Simulation summary

| formula | case | theory | remark | result |
|---|---|---|---|---|
| gas-phase reaction e + IrHCl → IrCl + H⁺ + 2e | - | ωB97M-V//ωB97X-D3(BJ) | not checked against measurements | thermochemical threshold energy at 0 K 16.28 eV |
| bare Ru(0001) | reaction Ru(EtCp)2 → C14H17Ru* + H* (by C-H scission; Ru(EtCp)2 = bis(ethylcyclopentadienyl)ruthenium) at a full inhibitor layer of iodoethane (bound by EtI → C2H4* + I* + ½ H2; 2.5 per nm²), less one molecule per cell,, 1.57 nm² cell, gas at 10 Pa | transition-state theory on optB88-vdW//r²SCAN+rVV10 | not checked against measurements; with estimated vibrations | Arrhenius activation energy of the reaction from the adsorbed state (250 °C) 0.27 eV; log10 of the rate constant of the reaction from the adsorbed state in s⁻¹ (250 °C) 10.5; log10 of the reverse rate constant in s⁻¹ (250 °C) 6.4; log10 of the reaction probability per collision (250 °C) 0.0 |
| dissociation of adsorbed PH$_3$ into adsorbed PH$_2$ and H on the Al/Co-terminated CoAl(110) surface | - | harmonic transition-state theory on optB88-vdW//rev-vdW-DF2 | the same calculation in rev-vdW-DF2 missed its lab check on barriers; the saddle is mainly another motion than the bond's breaking | log10 of the forward rate constant in s⁻¹ (200 °C) 10.9; log10 of the forward rate constant in s⁻¹ (300 °C) 11.1; log10 of the forward rate constant in s⁻¹ (400 °C) 11.2; log10 of the backward rate constant in s⁻¹ (300 °C, per site at unit coverages) 2.7; log10 of the reaction probability per collision from the gas (300 °C) 0.0 |
| gas-phase dissociation MoCp(NH2)2⁻ → Mo(NH2)2⁻ + Cp | - | ωB97M-V//ωB97X-D3(BJ) | not checked against measurements; a ground state's spin is unsure | dissociation energy at 0 K 3.38 eV |